HfSnO4 (P2_1/m, monoclinic), neutral vacant O site (next to 1 Hf and 3 Sn), 24-atom simulation cell, with respect to the elemental phases | MACE-MPA-0 (machine-learned potential) | formation energy 3.94 eV
IrCuAl4 (I422, tetragonal), neutral O at an interstitial site, 24-atom simulation cell, with respect to the elemental phases | LDA (remark: doubtful: it includes the strain energy of another functional's geometry) | formation energy -4.65 eV
iridium, neutral Ir self-interstitial, 27-atom simulation cell, with respect to the elemental phases | r²SCAN | formation energy 11.33 eV
RhPtAl2 (P4/mmm, tetragonal), neutral antisite Al on the Pt sublattice, 32-atom supercell at -2.25% equibiaxial strain parallel to (001), pure elements as reservoirs | GGA-PBE (remark: doubtful: it includes the strain energy of another functional's geometry) | formation energy 1.68 eV